Calculations on a recoiling C atom in SiC (P63mc) (4H polytype, on one of the polytype's inequivalent sites, bonded to 4 Si, 192-atom cell at 0 K, kicked along [0.45 0.55 -1 0.12], 26° from pointing at a bonded neighbour, on a line that passes 0.8 Å from the C atom 3.0 Å ahead, one trajectory after a recoil of 51.4 eV) with r²SCAN molecular dynamics (remark: may depend on what counts as a vacant site) yield a number of vacant C sites left of 1 and a number of vacant Si sites left of 0.00.
Calculations on a Co atom (bonded to 4 C and Co) of intact adsorbed dicobalt hexacarbonyl tert-butylacetylene on bare β-Si3N4(0001) (coverage 0.67 per nm²) with r²SCAN+rVV10 (remark: the surface is metastable, as it has a lower form; partly dissociated, with a bond stretched by over 18%; at best metastable, as a reacted form is lower; a bond of the surface opens) yield a shortest bond length Co-C of 1.71 Å, a longest bond length Co-C of 2.02 Å, a bond length Co-Co of 2.60 Å and a height above the adsorbate-free surface's top heavy atom of 1.4 Å.
Calculations on a substitutional Au impurity at the Ta site in rock-salt tantalum(IV) carbide with r2SCAN (remark: not checked against measurements) yield an isotropic principal value of the elastic dipole (positive if it expands the crystal) of 9.2 eV.
With LAK on r²SCAN geometries, we obtain for an O atom (bonded to 3 Ga; 2.59 Å from the defect) (the higher in coupling of 2 such) at an O vacancy holding one H (charge -1; as H on metal; the missing O was bonded to 3 Ga; nearest metals Ga at 1.9 Å, Ga at 2.0 Å, Ga at 2.2 Å, Ga at 3.0 Å and Ga at 3.2 Å) in amorphous Ga2O3 (remark: such values missed their lab check; a learned potential made the glass; metals trap two of the electrons) a quadrupole coupling C_Q of ¹⁷O of 5.20 MHz.